Calculated properties

We ran PBEsol at r2SCAN's lattice on Mg on Si's site in beta-Si3N4 (P63/m) (charge -2, Cs symmetry) and found that its average distance between the defect Mg atom and 4 neighboring N atoms is 1.938 Å.
When interstitial As in diamond cubic Si (Fd-3m) (net spin 1 μB at charge 0 and 0 μB at charge -1) is calculated with HSE06 hybrid DFT (remark: other motions may carry the capture; one vibration describes it poorly; such barriers missed their lab check, and real ones can be far lower), the electron capture barrier from Marcus theory (initial charge state 0) is 0.08 eV and the activation barrier for capture of a hole at charge -1, Marcus model is 0.88 eV.
When the Σ5 (430)/(100)[001] asymmetric tilt grain boundary in fcc Al is calculated with r2SCAN meta-GGA (remark: this method missed its lab check), the interfacial energy of the grain boundary is 0.678 J/m² and the areal excess volume is 0.44 Å.
We ran r2SCAN meta-GGA on an In atom (bonded to 5 O; to 6 O without the defect; 2.46 Å from the defect) at an O vacancy holding one H (charge +1; as H on metal; the missing O was bonded to 3 In and 1 Zn; nearest metals Zn at 1.7 Å, In at 2.2 Å, In at 2.5 Å, In at 2.6 Å and In at 3.4 Å) in amorphous 3:1:2 indium-gallium-zinc oxide (remark: not checked against measurements; a learned potential made the glass; includes a lasting rearrangement of the glass; without the cell's charged background, about 0.2 eV higher per unit of positive charge; with the core hole its sign may differ) and found that its initial-state contribution to the In 1s binding energy shift from the average over In atoms in the defect-free film is 0.03 eV and its initial-state chemical shift of the In 1s XPS binding energy from the same atom's defect-free value is 0.29 eV.
When H in place of one Al atom 5.3 Å below the Al-terminated Al3Ta(110) surface (H sits at the side of the vacancy, whose formation is included) is calculated with BEEF-vdW on rescaled rev-vdW-DF2 geometries (remark: the same calculation in rev-vdW-DF2 missed its lab check on pure metals), the substitution energy (H taken from gaseous ½ H2, Al returned to solid Al) is 2.55 eV.
When Y-doped wurtzite AlN with Y on 8.33% of cation sites ((0001) film, +3% biaxial strain, one Al44Y4N48 SQS) is calculated with DFT-LDA (remark: the same calculation in r2SCAN+rVV10 missed its lab check), the piezoelectric coupling coefficient kt^2 is 20.9 %.
When the Hf recoil in HfO2 (monoclinic baddeleyite structure, axes a < b < c, β = 99°, bonded to 7 O, 192-atom cell at 0 K, kicked about 3° off [100], 33° from pointing at a bonded neighbour, on a line that passes 1.1 Å from the O atom 1.7 Å ahead) is calculated with r2SCAN molecular dynamics (remark: may be off, as a trajectory didn't conserve energy well), the peak kinetic energy of any non-PKA atom (13.1 eV recoil) is 1.1 eV and the peak kinetic energy of any non-PKA atom (14.3 eV recoil) is 1.1 eV.
When polar Pca2₁ ZrO2 containing Er on 6.25% of cation sites together with compensating O-site vacancies on 1.56% of O sites ((001) thin film under +2% epitaxial strain, equal biaxial, one Zr30Er2O63 SQS supercell, single-domain, Cartesian 1 along the longest lattice vector of the polar cell, 3 along +P with fluorite as the zero of polarization) is calculated with r2SCAN+rVV10 (remark: not checked against measurements), the elastic constant C11 is 250 GPa, the elastic constant C22 is 348 GPa, the elastic constant C33 is 337 GPa, the elastic constant C23 is 107 GPa, the elastic constant C13 is 75 GPa and the elastic constant C12 is 78 GPa.
When an O atom (bonded to 1 Ga and 2 Zn; 3.63 Å from the defect) at interstitial H (charge +1; as a hydroxyl; nearest metals Zn at 2.4 Å, Zn at 2.5 Å, Zn at 2.6 Å, In at 2.7 Å and Zn at 2.9 Å) in amorphous InGaZnO4 is calculated with r2SCAN meta-GGA (remark: such values missed their lab check; a learned potential made the glass; includes a lasting rearrangement of the glass), the C_Q(¹⁷O) is 3.91 MHz and the ηQ is 0.78.
We ran optB86b-vdW on r2SCAN geometries on Mn_Ti in TiAl3 (I4/mmm) (rich conditions defined by equilibrium with the elemental solids or by vacancy formation energies falling to zero, other intermetallic or compound phases disregarded) (remark: not checked against measurements) and found that its Mn impurity formation energy in the Ti-rich limit, referenced to bulk Mn is 1.11 eV and its Mn impurity formation energy in the Al-rich limit, referenced to bulk Mn is -0.49 eV.
We ran r2SCAN+rVV10 on the reaction O-H* + Ru(dmbd)(CO)3 → O-Ru(CO)3(dmbd·H)* (Ru(dmbd)(CO)3 = tricarbonyl(2,3-dimethylbutadiene)ruthenium) at a full inhibitor layer of trimethoxy(propyl)silane (bound by Si(nPr)(OMe)3 + H* → SiC5H13O2* + CH4O; 2.8 per nm²) on amorphous SiO2 surface with an OH density of 4.1 nm⁻² (1.45 nm² of surface per supercell) (remark: not checked against measurements; from a constrained structure, not a true saddle; one patch of a glass that a learned potential made; the slab has a lower form) and found that its transition-state energy relative to the separated reactants is 4.66 eV and its activation barrier from the adsorbed state is 5.26 eV.
When the gas-phase reaction CoCp(CO) + Si(NH2)4 → CoH(NHSi(NH2)3)Cp(CO) (second reactant: a molecular model of an amino group; surface modeled: silicon nitride) is calculated with transition-state theory with Eckart tunneling on r2SCAN-D4//ωB97X-D3(BJ) (remark: not checked against measurements; needs a change of spin, so may be far slower), the common logarithm of the limiting high-pressure second-order rate constant in cm³/(molecule·s) at 100 °C via the singlet pathway is -21.4, the common logarithm of the limiting high-pressure second-order rate constant in cm³/(molecule·s) at 200 °C via the singlet pathway is -20.3, the common logarithm of the limiting high-pressure second-order rate constant in cm³/(molecule·s) at 300 °C via the singlet pathway is -19.5 and the common logarithm of the limiting high-pressure second-order rate constant in cm³/(molecule·s) at 400 °C via the singlet pathway is -18.9.